DFT results

When W2NbTaS8 (P1) (biaxially strained by -3% in the (100) plane, cell otherwise fixed) is calculated with GFN1-xTB (tight binding) (remark: doubtful: the average over energy may be far from the value at the Fermi level itself, and can even change the other way), the density of states within about 0.4 eV of the Fermi level is 0.568 states/eV per atom.
We ran r²SCAN on NbZrSi4 (C2/m) and found that its density of states within about 0.4 eV of the Fermi level is 0.368 states/eV per atom.
When ReMo3S8 (P-6m2) (shear strain of +4.5% between the [1-100] and [11-20] directions) is calculated with PBE+D3(BJ), the density of states within about 0.4 eV of the Fermi level is 0.259 states/eV per atom, the energy relative to the unstrained cell is 8.305 meV/atom and the shear stress is 3.326 GPa.
We ran rVV10 on PdSe2 (palladium diselenide) (Pa-3) (biaxially strained by +4.5% in the (001) plane, cell otherwise fixed) and found that its density of states within about 0.4 eV of the Fermi level is 0.607 states/eV per atom, its energy relative to the unstrained cell is 38.26 meV/atom and its mean in-plane stress, positive in tension is 5.689 GPa.